An O atom (bonded to 3 In and 1 Zn; 3.60 Å from the defect) at interstitial H (charge +1; as a hydroxyl; nearest metals Ga at 2.3 Å, Zn at 2.5 Å, Zn at 2.5 Å, In at 2.6 Å and Zn at 2.7 Å) in amorphous form of InGaZnO4 was studied in HSE06 on r2SCAN geometries (remark: such values missed their lab check; a learned potential made the glass), where its quadrupole coupling C_Q of ¹⁷O equals 2.17 MHz.
Within r²SCAN, an O atom (bonded to 1 In and 2 Ga; 2.72 Å from the defect) at an O vacancy holding one H (charge +1; as H on metal; the missing O was bonded to 1 In and 2 Ga; nearest metals Ga at 1.8 Å, Ga at 2.2 Å, In at 2.5 Å, Ga at 2.8 Å and In at 3.6 Å) in amorphous indium gallium oxide with an atomic In:Ga ratio of 1:1 (remark: such values missed their lab check; a learned potential made the glass) is found to have a quadrupole coupling C_Q of ¹⁷O of 4.88 MHz and a field-gradient asymmetry η of 0.71.